{"formula": "rocksalt AgCl", "sg": "Fm-3m, no. 225", "case": "+1.5% [110] uniaxial strain, lateral dimensions fixed", "xc": "DFT (LDA)", "computed energy gap [eV]": 0.59, "observed": "unstrained AgCl (Fm-3m): band gap = 3.25 eV"}
{"formula": "Co2InNi", "sg": "I4/mmm, no. 139", "case": "-1.2% biaxial strain parallel to (001)", "xc": "DFT-r2SCAN", "electronic DOS in a window of about ±0.2 eV centered on the Fermi energy [states/eV per atom]": 0.710, "mean Fermi velocity ⟨vF⟩ [10⁵ m/s]": 3.800, "spin polarization around the Fermi energy [%]": -54.52, "largest single-site spin moment (m_max) [Bohr magnetons]": 1.877}
{"formula": "Al6Ni2Ru", "sg": "P-3m1, no. 164", "xc": "LAK", "electronic DOS in a window of about ±0.2 eV centered on the Fermi energy [states/eV per atom]": 0.489}
{"formula": "Bi2GePb", "sg": "P3m1, no. 156", "xc": "DFT-PBE", "unit-cell edge length a [Å]": 4.827, "lattice parameter c [Å]": 6.983, "ρ [g/cm3]": 8.224, "average nearest-neighbour interatomic distance [Å]": 3.069}
{"formula": "O4SiTi", "sg": "P2, no. 3", "xc": "DFT-r2SCAN", "unit-cell edge length a [Å]": 5.244, "unit cell dimension b [Å]": 9.455, "lattice parameter c [Å]": 5.913, "ρ [g/cm3]": 2.378, "average nearest-neighbour interatomic distance [Å]": 1.683, "angle β between the conventional lattice vectors a and c [deg]": 91.06}
{"formula": "SrCaBi", "sg": "I4/mmm", "xc": "DFT-PBEsol", "E_form [eV atom⁻¹]": -0.73}
{"formula": "In4Ga2P3Sb3", "sg": "Cm", "xc": "DFT-PBEsol", "unit-cell edge length a [Å]": 14.08, "unit cell dimension b [Å]": 4.278, "lattice parameter c [Å]": 12.16, "ρ [g/cm3]": 5.285, "average nearest-neighbour interatomic distance [Å]": 2.531, "angle β between the conventional lattice vectors a and c [deg]": 114.9}
{"formula": "TmNiAs", "sg": "F-43m", "xc": "PET-OMat-S (machine-learned potential)", "minimum optical phonon frequency ω_min at the Γ point (imaginary modes negative) [cm⁻¹]": 172.5}
{"formula": "Mg3P4Sb2", "sg": "P-43m, no. 215", "case": "+1.2% biaxial strain parallel to (001)", "xc": "DFT-PBEsol", "minimum optical phonon frequency ω_min at the Γ point (imaginary modes negative) [cm⁻¹]": 86.61}
{"formula": "C3GeSi3Sn", "sg": "C2, no. 5", "xc": "DFT-PBEsol", "remark": "doubtful: the gap is so narrow that the bands may be inverted", "hole effective mass (harmonic mean over directions) [m0]": 0.551}
{"formula": "cubic perovskite AlLaO3", "xc": "DFT-PBEsol", "remark": "doubtful: it includes the strain energy of another functional's geometry", "relative energy vs. the I4/mcm polymorph [meV atom⁻¹]": 5.10}
{"formula": "SnTe4Zn3", "sg": "P4/mmm, no. 123", "case": "pressurized to 4 GPa", "xc": "DFT-r2SCAN", "ΔV/V0 [%]": -6.057}
{"formula": "rhombohedral KNbO3", "sg": "R3m", "case": "-2.4% uniaxial strain along [11-20]", "xc": "PET-OMAD-S (machine-learned potential)", "strain-induced change in total energy [meV atom⁻¹]": 3.619, "uniaxial stress (+ tensile, − compressive) [GPa]": -3.883}
{"formula": "Ba3In2O6", "sg": "I4/mmm", "xc": "DFT (LDA)", "computed Eg (direct) [eV]": 1.415}
{"formula": "As2Cd", "sg": "I4122, no. 98", "case": "-1% biaxial strain parallel to (001)", "xc": "DFT (LDA)", "mean atomic volume [Å^3/atom]": 23.8}
{"formula": "AgAl2Cu4Ni", "sg": "R3m, no. 160", "case": "uniaxial strain ε = -1.6% along [11-20]", "xc": "DFT-PBE", "mean atomic volume [Å^3/atom]": 13.1}
{"formula": "CuLiS", "sg": "P42/mmc, no. 131", "xc": "DFT-PBEsol", "ρ [g/cm3]": 4.072, "average nearest-neighbour interatomic distance [Å]": 2.387}
{"formula": "Al3B4N8Sc", "sg": "Pm, no. 6", "xc": "PET-OMAD-S+D3(BJ) (machine-learned potential)", "incompressibility [GPa]": 228}
{"formula": "Mo3Nb", "sg": "Cmmm, no. 65", "xc": "SevenNet-l3i5 (machine-learned potential)", "minimum optical phonon frequency ω_min at the Γ point (imaginary modes negative) [cm⁻¹]": 73.16}
{"formula": "Zr2Ta3N5", "sg": "R-3m", "xc": "MACE-MPA-0 (machine-learned potential)", "mean atomic volume [Å^3/atom]": 11.4}
{"formula": "CuGeSe2", "sg": "P4mm, no. 99", "xc": "DFT-PBE", "electronic DOS in a window of about ±0.2 eV centered on the Fermi energy [states/eV per atom]": 0.339, "mean Fermi velocity ⟨vF⟩ [10⁵ m/s]": 6.275}
{"formula": "NbSi4W", "sg": "Cmmm, no. 65", "xc": "DFT-r2SCAN", "electronic DOS in a window of about ±0.2 eV centered on the Fermi energy [states/eV per atom]": 0.243}
{"formula": "Ir4Pd4GeSi7", "sg": "Pm", "xc": "DFT-r2SCAN", "mean atomic volume [Å^3/atom]": 14.7}
{"formula": "Ag5CuSn2", "sg": "Pm", "xc": "DFT-PBEsol", "shortest Ag nearest-neighbour distance [Å]": 2.811, "longest Ag–X distance (X = first-shell neighbor) [Å]": 3.016}